First-principles data

Task: estimate the DFT (PBEsol) result for a (10-10) film of ScZr2N3 (about 11 Å thick ({211} on the underlying cubic axes), with C for the outermost N).
Answer: mean distance to the nearest neighbour 2.157 Å, height between the outermost atoms 9.889 Å and distance from a replaced site to the nearest atom of the rest of the film 2.066 Å

Task: estimate the optB88-vdW result for the (110) surface of HfZr4C4N in I4/mmm (9.3 Å film) (remark: doubtful: it includes the strain energy of another functional's geometry).
Answer: surface energy 1.82 J/m2

Q: What does N12 give for a hexagonal Sc3Ru2IrAl3(10-10) slab in P-62m, No. 189 (5.9-Å-thick slab)?
A: The density of states within about 0.2 eV of the Fermi level is 0.599 states/eV per atom.

Q: What does PET-OMAD-S (machine-learned potential) give for tetragonal WRh2Cu in I4/mmm, No. 139?
A: The volume is 13.4 Å³/atom.

Task: estimate the PET-OMAD-S (machine-learned potential) result for an orthorhombic MoP2(100) slab in Cmc2_1, No. 36 (6.2-Å-thick slab).
Answer: surface energy 2.37 J/m2

Q: What does hybrid DFT (HSE06) give for a tetragonal YAgSe2(001) slab in P-42_1m, No. 113 (12.8-Å-thick slab)?
A: The mean distance to the nearest neighbour is 2.728 Å, the distance between the film's outermost nuclei is 11.04 Å and the shortest distance between two atoms is 2.699 Å.

Q: What does rev-vdW-DF2 give for Hf substituting for Ta in orthorhombic TaPt2Pd in Pmmn, No. 59 (1/8 substitution)?
A: The density of states within about 0.4 eV of the Fermi level is 0.475 states/eV per atom.

Q: What does DFT (PBEsol) give for an orthorhombic Mn2Co3Al(010) slab in Cmmm, No. 65 (17.8-Å-thick slab)?
A: The mean distance to the nearest neighbour is 2.417 Å, the distance between the film's outermost nuclei is 15.80 Å and the shortest distance between two atoms is 2.406 Å.